DFT results

Calculations on MgAl<sub>2</sub>Se<sub>4</sub> (Pnma) with r2SCAN yield a density of 4.14 g/cm3, a decomposition energy (negative if stable) of 20 meV atom⁻¹ and a cohesive energy of the solid of 3.86 eV atom⁻¹.
With r2SCAN, we obtain for HfMo<sub>2</sub>Mn (C2) a density of 10.38 g/cm3, a decomposition energy (negative if stable) of 56 meV atom⁻¹, a cohesive energy of the solid of 5.29 eV atom⁻¹ and a density of states at the Fermi energy of 0.56 per eV per atom.
With r2SCAN+rVV10, we obtain for AuSbSe2 (C2/c) a density of 7.36 g/cm3 and a cohesive energy of the solid of 3.19 eV atom⁻¹.
With PBEsol, we obtain for Mg<sub>3</sub>Hf<sub>2</sub>Ta<sub>2</sub>O<sub>2</sub>N<sub>6</sub>H<sub>2</sub> (R-3m) a density of 8.92 g/cm3 and a decomposition energy (negative if stable) of 36 meV atom⁻¹.
With r2SCAN, we obtain for KBa<sub>4</sub>B<sub>3</sub>N<sub>6</sub> (Im-3m) a density of 4.49 g/cm3, a decomposition energy (negative if stable) of -20 meV atom⁻¹ and a cohesive energy of the solid of 5.17 eV atom⁻¹.
Calculations on Ta3Te5 (C2/m) with r2SCAN+rVV10 yield a density of 9.20 g/cm3, a decomposition energy (negative if stable) of 11 meV atom⁻¹, a cohesive energy of the solid of 5.10 eV atom⁻¹ and a density of states at the Fermi energy of 0.30 per eV per atom.
Calculations on rhombohedral Sb2Te3 (R-3m) with vdW-DF3-opt2 yield a density of 6.39 g/cm3, a decomposition energy (negative if stable) of -30 meV atom⁻¹ and a density of states at the Fermi energy of 0.00 per eV per atom. In experiments on Sb2Te3 (R-3m), the density is 6.5 g/cm³ (300 K).
With r2SCAN+rVV10, we obtain for La<sub>3</sub>GaP<sub>4</sub> (Cmc2<sub>1</sub>) a density of 4.90 g/cm3, a decomposition energy (negative if stable) of 52 meV atom⁻¹, a cohesive energy of the solid of 5.18 eV atom⁻¹ and a density of states at the Fermi energy of 0.03 per eV per atom.
Calculations on Ca<sub>3</sub>SiSe<sub>5</sub> (Pbcm) with r2SCAN yield a density of 3.63 g/cm3 and a cohesive energy of the solid of 4.32 eV atom⁻¹.
Calculations on L21 Co<sub>2</sub>ZrAl with r2SCAN yield a density of 6.98 g/cm3, a decomposition energy (negative if stable) of -86 meV atom⁻¹, a cohesive energy of the solid of 5.20 eV atom⁻¹ and a density of states at the Fermi energy of 0.24 per eV per atom.
Calculations on C<sub>3</sub>HBN (P-3m1) with r2SCAN+rVV10 yield a density of 2.16 g/cm3, a decomposition energy (negative if stable) of 18 meV atom⁻¹ and a cohesive energy of the solid of 6.60 eV atom⁻¹.
With r2SCAN, we obtain for Ni3Pd11Sb2 (C2/m) a density of 11.20 g/cm3, a decomposition energy (negative if stable) of 38 meV atom⁻¹, a cohesive energy of the solid of 4.21 eV atom⁻¹ and a density of states at the Fermi energy of 0.58 per eV per atom.
With r2SCAN+rVV10, we obtain for AuCAs (Pm) a density of 9.58 g/cm3, a decomposition energy (negative if stable) of 45 meV atom⁻¹, a cohesive energy of the solid of 4.83 eV atom⁻¹ and a density of states at the Fermi energy of 0.15 per eV per atom.
With r2SCAN, we obtain for YAg<sub>3</sub>PdO<sub>4</sub> (P-1) a density of 7.19 g/cm3, a decomposition energy (negative if stable) of 113 meV atom⁻¹ and a cohesive energy of the solid of 4.36 eV atom⁻¹.
Calculations on BaCa<sub>2</sub>P<sub>2</sub> (P-3m1) with r2SCAN+rVV10 yield a density of 3.04 g/cm3, a decomposition energy (negative if stable) of -37 meV atom⁻¹ and a cohesive energy of the solid of 4.11 eV atom⁻¹.
Calculations on CoNbF<sub>6</sub> (Pc) with r2SCAN+U yield a density of 3.86 g/cm3 and a decomposition energy (negative if stable) of 77 meV atom⁻¹.